First-principles data

Formula  Space group  Case  Theory  Calculated band gap Eg [eV]
Ti3FeRh2  P4/mmm  (1 1 0)-oriented surface, 6.2 Å film  HSE  0.00